Within ωB97X-D3(BJ), the transition state of the gas-phase reaction Si(CH3)3(NHSi(CH3)3) + SiCl(OSiH3)3 → SiCl(CH3)3 + Si(CH3)3(NHSi(OSiH3)3) (singlet path; second reactant: a molecular model of a chloride; surface modeled: silica) is found to have a magnitude of the imaginary vibrational frequency of 118 1/cm and a sum of Hirshfeld atomic charges Σq over the fragment from reactant 1 of 0.12 e.
Within ωB97X-D3(BJ), the transition state of the gas-phase ligand exchange Ru(C2H5)Cp(CO)2 + BH3 → RuHCp(CO)2 + BH2CH2CH3 (singlet path) is found to have a magnitude of the imaginary vibrational frequency of 204 1/cm and a sum of Hirshfeld atomic charges Σq over the fragment from reactant 1 of 0.49 e.
Within ωB97X-D3(BJ), the TS of the ligand exchange SiHCl₃(g) + Al(C₂H₅)₃(g) → SiCl₃CH₂CH₃(g) + AlH(C₂H₅)₂(g) (on the singlet surface) is found to have a magnitude of the imaginary vibrational frequency of 58 1/cm, a r_Si–Al (extra reactant–reactant bond) of 2.53 Å, a Mayer bond order of the additional Si–Al bond between the two reactants of 0.34 and a sum of Hirshfeld atomic charges Σq over the fragment from reactant 1 of -0.17 e.
Within ωB97X-D3(BJ), the transition state of the gas-phase reaction Ru(C6H6) + Si(NH2)4 → RuH(NHSi(NH2)3)(C6H6) (singlet path; second reactant: a molecular model of an amino group; surface modeled: silicon nitride) (remark: another of the model's groups binds in the highest saddle, which may lie too low) is found to have a magnitude of the imaginary vibrational frequency of 1219 1/cm, a r_Ru–N (extra reactant–reactant bond) of 2.19 Å, a Mayer bond order of the additional Ru–N bond between the two reactants of 0.42 and a sum of Hirshfeld atomic charges Σq over the fragment from reactant 1 of 0.05 e.
the transition state of the gas-phase ligand exchange Hf(N(CH3)2)4 + BH3 → HfH(N(CH3)2)3 + BH2N(CH3)2 (2-step reaction in the singlet state, step 2) was studied in ωB97X-D3(BJ), where its magnitude of the imaginary vibrational frequency equals 75 1/cm, its r_Hf–B (extra reactant–reactant bond) equals 2.56 Å, its Mayer bond order of the additional Hf–B bond between the two reactants equals 0.37, its r_Hf–H (extra reactant–reactant bond) equals 2.09 Å, its Mayer bond order of the additional Hf–H bond between the two reactants equals 0.31 and its sum of Hirshfeld atomic charges Σq over the fragment from reactant 1 equals 0.21 e.
the activated complex through which SiH₄ oxidatively adds to RhCl(CO) in the gas phase to yield RhH(SiH₃)Cl(CO) (on the triplet surface) was studied in ωB97X-D3(BJ), where its magnitude of the imaginary vibrational frequency equals 365 1/cm, its sum of Hirshfeld atomic charges Σq over the fragment from reactant 1 equals 0.07 e and its integrated spin density on the atoms of reactant 1 equals 1.61.
the activated complex of the insertion GeH₄(g) + SiCl₂(g) → GeH₃SiHCl₂(g) (on the singlet surface) was studied in ωB97X-D3(BJ), where its magnitude of the imaginary vibrational frequency equals 540 1/cm and its sum of Hirshfeld atomic charges Σq over the fragment from reactant 1 equals 0.15 e.
the transition state of the gas-phase reaction MoOF4 + SiH(OSiH3)3 → MoH(OSi(OSiH3)3)F4 (singlet path; second reactant: a molecular model of a hydride; surface modeled: silica) was studied in ωB97X-D3(BJ), where its magnitude of the imaginary vibrational frequency equals 217 1/cm, its r_Mo–Si (extra reactant–reactant bond) equals 2.87 Å, its Mayer bond order of the additional Mo–Si bond between the two reactants equals 0.27 and its sum of Hirshfeld atomic charges Σq over the fragment from reactant 1 equals -0.02 e.
the TS of the ligand exchange ZnCl₂(g) + Si₂H₆(g) → ZnHCl(g) + SiH₃SiH₂Cl(g) (on the singlet surface) was studied in ωB97X-D3(BJ), where its magnitude of the imaginary vibrational frequency equals 300 1/cm, its r_Zn–Si (extra reactant–reactant bond) equals 2.78 Å, its Mayer bond order of the additional Zn–Si bond between the two reactants equals 0.22 and its sum of Hirshfeld atomic charges Σq over the fragment from reactant 1 equals 0.00 e.
Within ωB97X-D3(BJ), the activated complex through which H₂O oxidatively adds to Pt(CH₃)₂ in the gas phase to yield PtH(CH₃)₂(OH) (on the singlet surface) is found to have a magnitude of the imaginary vibrational frequency of 896 1/cm and a sum of Hirshfeld atomic charges Σq over the fragment from reactant 1 of 0.21 e.
Within ωB97X-D3(BJ), the activated complex in the gas-phase reaction between WCl₅ and C₆H₅OH yielding W(OC₆H₅)Cl₄ and HCl (doublet path; second reactant: a molecular model of a phenolic hydroxyl; surface modeled: an oxidised carbon mask, or a resist) is found to have a magnitude of the imaginary vibrational frequency of 851 1/cm, a sum of Hirshfeld atomic charges Σq over the fragment from reactant 1 of -0.08 e and an integrated spin density on the atoms of reactant 1 of 1.00.
Within ωB97X-D3(BJ), the TS of the protolysis GeCl₄(g) + N₂H₄(g) → GeCl₃NHNH₂(g) + HCl(g) (on the singlet surface) is found to have a magnitude of the imaginary vibrational frequency of 163 1/cm and a sum of Hirshfeld atomic charges Σq over the fragment from reactant 1 of -0.28 e.